{"compound": "polar dissociation of an isolated Si2HCl5 molecule to Si(SiCl3)Cl2⁺ and H⁻ by electron impact", "system": "parent molecule: pentachlorodisilane", "method": "ωB97M-V//ωB97X-D3(BJ)", "remark": "not checked against measurements", "0 K thermochemical threshold energy [eV]": 10.43}
{"compound": "gas-phase dissociative electron attachment e⁻ + aniline → Ph⁻ + NH2", "method": "r²SCAN-D4//ωB97X-D3(BJ)", "remark": "not checked against measurements", "0 K thermochemical threshold energy [eV]": 3.31}
{"compound": "CH3C(C)C(CH3)CHO adsorbed on Ru(10-15)", "method": "rev-vdW-DF2", "smallest bond length between C of the adsorbate and Ru of the surface [angstrom]": 2.04, "smallest bond length between H of the adsorbate and Ru of the surface [angstrom]": 1.95, "smallest bond length between O of the adsorbate and Ru of the surface [angstrom]": 2.02, "maximum C-C bond length within the adsorbate [angstrom]": 1.51, "C-H bond length of the adsorbed species [angstrom]": 1.18, "C-O bond length of the adsorbed species [angstrom]": 1.33}
{"compound": "β-Ga2O3", "system": "substitutional Mg on the Ga site (Mg_Ga), in its lowest form at each charge", "method": "hybrid DFT (HSE06)", "remark": "not checked against measurements", "V_rel (q = 0) [Å^3]": 4.1}